Simulation summary

## Li3PdGa2Al3 in P-62m
HSE06 results
remark: doubtful
D(E) averaged from about 0.2 eV below to about 0.2 eV above EF: 0.247 states/eV per atom

## CuAgCdPbSe2Te2 in P1, #1
r2SCAN results
D(E) averaged from about 0.2 eV below to about 0.2 eV above EF: 0.208 states/eV per atom

## CaMg2Au2 in I4/mmm, #139
PBEsol+D3(BJ) results
D(E) averaged from about 0.2 eV below to about 0.2 eV above EF: 0.443 states/eV per atom

## TiVFeCo in F-43m
rVV10 results
D(E) averaged from about 0.2 eV below to about 0.2 eV above EF: 0.951 states/eV per atom
average Fermi velocity: 2.314 10⁵ m/s
spin polarization ratio near the Fermi energy: 62.80 %
largest local magnetic moment (spin contribution): 1.077 μB

## Hf3Mo2C2N3 in R3m, #160, under 5 GPa pressure
r2SCAN+SOC results
D(E) averaged from about 0.2 eV below to about 0.2 eV above EF: 0.354 states/eV per atom

## Co3Ni2 in P4/mmm, #123, (110) in-plane biaxial strain of +1.5%
PBEsol results
D(E) averaged from about 0.2 eV below to about 0.2 eV above EF: 1.110 states/eV per atom
spin polarization ratio near the Fermi energy: -72.36 %
largest local magnetic moment (spin contribution): 1.732 μB
energy difference ΔE with respect to the unstrained lattice: 3.891 meV/atom
direction-averaged in-plane stress σip (positive for tension): 3.917 GPa

## Ga4NP2Sb in Pm
PBEsol results
D(E) averaged from about 0.2 eV below to about 0.2 eV above EF: 0.167 states/eV per atom

## TaW2Al in Fm-3m, #225
r2SCAN results
D(E) averaged from about 0.2 eV below to about 0.2 eV above EF: 0.922 states/eV per atom
average Fermi velocity: 4.288 10⁵ m/s

## CuPt2CoAl4 in Cmmm, #65
r2SCAN results
D(E) averaged from about 0.2 eV below to about 0.2 eV above EF: 0.387 states/eV per atom

## Co2PtGeSi2 in P4/mmm, #123, using the Co2NiGeSi2 cell parameters
LDA results
D(E) averaged from about 0.2 eV below to about 0.2 eV above EF: 0.784 states/eV per atom

## Mg6SnAl in P4/mmm, #123
MVS results
D(E) averaged from about 0.2 eV below to about 0.2 eV above EF: 0.344 states/eV per atom

## Rh7Al in Fm-3m, #225, (001) in-plane biaxial strain of -2.25%
TPSS results
D(E) averaged from about 0.2 eV below to about 0.2 eV above EF: 0.973 states/eV per atom

## NbIr2 in Cmcm, #63, using the CrIr2 cell parameters
PBEsol results
D(E) averaged from about 0.2 eV below to about 0.2 eV above EF: 0.703 states/eV per atom

## Zr6RuGa2 in P-62m, #189
SCAN results
D(E) averaged from about 0.2 eV below to about 0.2 eV above EF: 1.008 states/eV per atom

## Cu5In2Sn in I4/mmm, #139
PBEsol results
remark: doubtful
D(E) averaged from about 0.2 eV below to about 0.2 eV above EF: 0.245 states/eV per atom

## BaSrMnZn2As2O2 in I4mm, #107
WC results
D(E) averaged from about 0.2 eV below to about 0.2 eV above EF: 0.228 states/eV per atom
spin polarization ratio near the Fermi energy: -61.05 %
largest local magnetic moment (spin contribution): 4.249 μB

## MnP-type NiSi in Pnma, +6.75% shear strain between [001] and [010]
MS1 results
D(E) averaged from about 0.2 eV below to about 0.2 eV above EF: 0.294 states/eV per atom

## CaMn2C2 in Fddd, #70, ferromagnetically ordered
r2SCAN results
D(E) averaged from about 0.2 eV below to about 0.2 eV above EF: 0.513 states/eV per atom
spin polarization ratio near the Fermi energy: -19.23 %
largest local magnetic moment (spin contribution): 1.458 μB

## Sr4GaSi3 in Pmm2, #25, uniaxial strain ∥ [001]: +0.5%
WC results
D(E) averaged from about 0.2 eV below to about 0.2 eV above EF: 0.356 states/eV per atom

## TiRuRhB in F-43m, #216
PBEsol results
D(E) averaged from about 0.2 eV below to about 0.2 eV above EF: 0.124 states/eV per atom
shear modulus (VRH average): 94.01 GPa
isotropic Young's modulus in the Voigt–Reuss–Hill (VRH) scheme: 252.9 GPa
elastic modulus C11: 448.1 GPa
elastic modulus C12: 184.1 GPa
elastic modulus C44: 74.71 GPa

## LaIr2Zn2 in I4/mmm, #139, applied [100]–[001] shear of +5.4%
mBEEF results
D(E) averaged from about 0.2 eV below to about 0.2 eV above EF: 0.442 states/eV per atom

## CrS in P6_3/mmc, #194, (0001) plane strained biaxially by +2.4%, remaining dimensions unchanged
PBEsol+SOC results
D(E) averaged from about 0.2 eV below to about 0.2 eV above EF: 0.741 states/eV per atom
largest local magnetic moment (spin contribution): 2.493 μB
largest absolute orbital contribution to an atom's magnetic moment: 0.018 μB
lab value: unstrained CrS (monoclinic, C2/c): ordered moment 3.4 μB (for Cr, neutron diffraction)

## MgLa2Cu3Al4 in P-4m2, -3.6% biaxial strain in the (100) plane
MGGAC results
D(E) averaged from about 0.2 eV below to about 0.2 eV above EF: 0.547 states/eV per atom

## TiTa2W6 in P-31m, #162
r2SCAN results
D(E) averaged from about 0.2 eV below to about 0.2 eV above EF: 0.661 states/eV per atom